Computed values

formula; space group; case; functional; remark; result; observed
BaAl2Ga2; I4/mmm; on the lattice of BaAl2Sn2; rev-vdW-DF2; -; density of states within about 0.2 eV of the Fermi energy 0.518 states/eV per atom; -
At6F3LaSc2; No. 8; -; r2SCAN+D3(BJ); -; atomic volume 29.0 Å^3/atom; -
FeW3; No. 225; -; DFT (r2SCAN); not the ground state; "calculated density 16.84 g/cm^3; mean nearest-neighbour distance 2.689 Å; lattice parameter along the a axis 6.210 Å; average distance from the Fe site to its 8 nearest neighbors 2.689 Å"; -
MgRuSc; No. 189; -; MACE-MPA-0 (machine-learned potential); -; ΔEf -0.24 eV/atom; -
Mg4Se5Zn; No. 160; at 1.5 GPa; PET-MAD-S 1.6 (machine-learned potential); -; atomic volume 24.9 Å^3/atom; -
ZrTa3Al2C2; P3m1; -; DFT (r2SCAN); -; ΔEf -0.66 eV/atom; -
AlGa3Te6; No. 1; -; hybrid DFT (HSE06); -; calculated band gap Eg 1.49 eV; -
Cd2S3SeZn2; No. 160; -; DFT-PBEsol; -; calculated band gap Eg 1.08 eV; -
BiSbZr2; No. 160; -2.25% uniaxial strain along [0001]; DFT (r2SCAN); -; average lateral strain 0.981 %; -
Cu3AsSe4; P-43m; -; PET-OMat-S (machine-learned potential); -; "Poisson's ratio (Voigt–Reuss–Hill average) 0.380; polycrystalline longitudinal elastic wave velocity vl 3.979 km s⁻¹; transverse elastic wave velocity in the polycrystal 1.749 km s⁻¹; elastic Debye temperature θD 209.4 K"; "Cu3AsSe4 (I-42m): longitudinal speed of sound 3.5 km/s (298 K, ultrasound), transverse speed of sound 2.1 km/s (298 K, ultrasound); Cu3AsSe4 (sphalerite, F-43m): Debye temperature 169 K"
Ba2Ca6La3Sr; No. 107; -; r2SCAN+SOC; -; density of states within about 0.4 eV of the Fermi energy 1.419 states/eV per atom; -
BaCo2Cu; No. 8; -; hybrid DFT (HSE06); doubtful; atomic volume 23.4 Å^3/atom; -
Mo4Ir3Rh; I4/mmm; -; revTPSS; -; density of states within about 0.4 eV of the Fermi energy 0.613 states/eV per atom; -
MgO4W; No. 14; -; DFT-PBEsol; -; lowest ω_opt(Γ) (< 0 if imaginary) 12.59 cm⁻¹; -
HfTiMnCo; P4mm; -; r2SCAN+rVV10; -; atomic volume 14.0 Å^3/atom; -
PtBa; P63/mmc; -; MN12-SX; -; calculated band gap Eg 0.00 eV; -